Compound; Space group; System; Method; Result
TiVF6; R-3; transition: Curie; r2SCAN+U fit to orders; "Curie-Weiss temperature from energy mapping 89 K; magnon bandwidth from energy mapping 22 meV; spin wave stiffness coefficient from exchange constants fitted to spin configurations 104 meV Å²"
MoF3; #167; transition: Néel; r2SCAN+U fit to orders; "Curie-Weiss temperature from energy mapping -52 K; magnon bandwidth from energy mapping 10 meV; spin-wave velocity v_sw from exchange constants fitted to different magnetic orders 3.6 km/s"
La2CrO2I4; #11; transition: Néel; r2SCAN+U fit to orders; "Curie-Weiss temperature from energy mapping 31 K; magnon bandwidth from energy mapping 16 meV; spin-wave velocity v_sw from exchange constants fitted to different magnetic orders 2.7 km/s"
Cr2VWO8; Imm2; -; r2SCAN+U fit to orders; "Curie-Weiss temperature from energy mapping 164 K; spin wave stiffness coefficient from exchange constants fitted to spin configurations 71 meV Å²"